Computed values

- Li5HF4 (R-3m): r²SCAN lattice parameter a 2.823 angstrom, cell parameter along the c axis 34.69 angstrom, ρ_calc 2.325 g/cm³, ⟨dNN⟩ 1.997 angstrom, shortest F–X distance (X in the first shell) 1.995 angstrom, maximum distance from F to its first-shell neighbors 1.996 angstrom
- Mg2ZrN2 (P-3m1), -2% uniaxial strain parallel to [0001]: r²SCAN lattice parameter a 3.202 angstrom, cell parameter along the c axis 7.576 angstrom, ρ_calc 4.144 g/cm³, ⟨dNN⟩ 2.232 angstrom, shortest Mg–X distance (X in the first shell) 2.231 angstrom, maximum distance from Mg to its first-shell neighbors 2.231 angstrom